DFT results

At the optB88-vdW//rev-vdW-DF2 level, the reaction Zr(N(CH3)2)2(Cp)* → Zr(N(CH3)2)2* + (Cp)* on Si-terminated ZrSi2(021) (axes c < a < b) (remark: this method puts whole depositions too far uphill) shows a reaction energy E_rxn, non-interacting separate adsorbates of 0.75 eV. According to r2SCAN, a Zn atom (bonded to 4 O; to 5 O without the defect; 3.61 Å from the defect) at interstitial H (charge -1; as H on metal; nearest metals Zn at 1.7 Å, In at 1.9 Å, In at 2.9 Å, Zn at 3.1 Å and In at 3.5 Å) in a-In–Ga–Zn–O with cation ratio In:Ga:Zn = 5:1:3 (remark: such values missed their lab check; a learned potential made the glass; usually not the lowest form at this charge; includes a lasting rearrangement of the glass) has a C_Q(⁶⁷Zn) of 41.5 MHz and an asymmetry parameter of the nuclear quadrupole interaction of 0.17. At the r2SCAN+rVV10 level, pyridine adsorbed on a free monolayer of WSe2 (intact molecule, surface coverage 0.66 nm^-2) (remark: not checked against measurements) shows a binding energy to the surface (negative if bound) of -0.46 eV. According to r2SCAN+rVV10, tetragonal (P42/nmc) ZrO₂:La,F with La at a cation-site fraction of 12.5% and F at an anion-site fraction of 6.25% (unstressed, disorder represented by a single Zr₂₈La₄O₆₀F₄ quasirandom cell) (remark: the tetragonal cell is distorted, and is tetragonal only on average) has an effective number of nearest neighbors of La of 7.9, a mean bond length around La of 2.431 Å, an effective number of nearest neighbors of Zr of 6.6, a mean bond length around Zr of 2.152 Å, an effective number of nearest neighbors of F of 2.7 and a mean bond length around F of 2.229 Å. At the transition-state theory on optB88-vdW//r2SCAN+rVV10 level, the reaction Hf(NEtMe)4 → C12H31HfN4* + H* (by C-H scission; Hf(NEtMe)4 = tetrakis(ethylmethylamido)hafnium) at a full inhibitor layer of 3-hexyne (bound by hexyne → C6H9* + ½ H2; 3.2 per nm²), less one molecule per cell, on clean Ru(0001) surface (cell footprint 1.57 nm², gas pressure set to 10 Pa) (remark: not checked against measurements; a product has no bond to the surface, and might desorb; an unconfirmed saddle; with estimated vibrations) shows a base-10 logarithm of the reverse rate coefficient in s⁻¹ at 250 °C of 9.2. At the HSE06-D3(BJ)//r2SCAN+rVV10 level, the reaction [C2H5O]* + MoF6 → F* + [C2H5O]MoF5 at a full inhibitor layer of ethanol (bound by EtOH + OH* → C2H5O* + H2O; 3.4 per nm²) on amorphous SiO2 with 4.1 OH per nm² (1.45 nm² cell) (remark: not checked against measurements; one patch of a glass that a learned potential made; the slab has a lower form) shows a saddle-point energy relative to the isolated reactants of 0.61 eV, an activation barrier relative to the adsorbed state of 1.02 eV, a ΔEr for forming the adsorbed products from the non-interacting reactants of -1.10 eV and a reaction energy between isolated reactants and isolated products of -0.46 eV. At the optB88-vdW//rev-vdW-DF2 level, CHCC adsorbed on Al-terminated Al3Ta(110) (remark: the same calculation in rev-vdW-DF2 missed its lab check) shows a formation energy with CH₄(g) and H₂(g) as reference states of 3.97 eV. At the optB88-vdW//r2SCAN+rVV10 level, methoxo(methyl)bis(methylcyclopentadienyl)hafnium adsorbed on clean W(110) surface (in-plane cell area 1.13 nm²) (remark: not checked against measurements; crowded by its periodic images; the adsorbed molecule has a nearly broken bond) shows an adsorption energy for molecular (undissociated) adsorption, negative if favourable of -2.43 eV.